First-principles data

crystal  symmetry  system  theory  remark  result
MgY3Pd4  No. 123  -  hybrid DFT (HSE06)  -  D(E) averaged from about 0.4 eV below to about 0.4 eV above EF 0.428 states/eV per atom
La2Cu3AuAs4  No. 21  Cu-site Mn (Mn_Cu) (4-fold site), 1 out of 9  r2SCAN+rVV10  -  D(E) averaged from about 0.4 eV below to about 0.4 eV above EF 0.278 states/eV per atom; DOS spin polarization near EF -21.59 %; net spin magnetic moment per cell 4.427 μB; maximum site-projected spin moment 4.087 μB
1T-ZrTe2  P-3m1  Lu substituting for Zr, 1 in 9  r2SCAN+D3(BJ)  -  D(E) averaged from about 0.4 eV below to about 0.4 eV above EF 0.210 states/eV per atom
β-PbO2  P42/mnm  Cl substituting for O, 1 in 16  WC  -  theoretical occupied-unoccupied gap 0.000 eV
V2Se3  No. 11  -  DFT (r2SCAN)  -  unit-cell parameter a 6.417 angstrom; cell length b 3.358 angstrom; c-axis lattice parameter 8.867 angstrom
ScAg8Zn2  -  (110) slab, ca. 8 Å thick, in the ordered crystal's own setting, outermost Ag sites occupied by Au  rev-vdW-DF2  -  workfunction 4.79 eV
K2H2MnOF5  No. 11  neutral O monovacancy (V_O), supercell size: 44 atoms, reference: pure elements  DFT (PBEsol)  not the ground state  E_form 3.53 eV
HPN2  No. 19  neutral N monovacancy (V_N) (3-fold site), supercell size: 32 atoms, reference: pure elements  MACE-MPA-0 (machine-learned potential)  -  E_form 2.66 eV
Pd4Bi3  No. 139  neutral Pd monovacancy (V_Pd) (14-fold site), supercell of 35 atoms  DFT (r2SCAN)  -  average displacement of first-nearest-neighbor atoms away from the defect site -0.004 angstrom; largest atomic shift in the host crystal 0.115 angstrom
Fe2P-type Pt2Ge  P-62m  -  DFT-LDA  -  D(E) averaged from about 0.4 eV below to about 0.4 eV above EF 0.236 states/eV per atom
(11-20)-oriented MgTi3O6 surface  No. 148  slab thickness = 10.3 Å  hybrid DFT (HSE06)  -  theoretical energy gap 1.44 eV
BaCa2MgSe4  No. 63  Se-site I (I_Se) (next to 2 Mg), 12.5% I substitution  PBEsol+D3(BJ)  doubtful: the moment doesn't fit the electron count, so bands are partly filled on this k-mesh  net spin magnetic moment per cell 0.735 μB; maximum site-projected spin moment 0.046 μB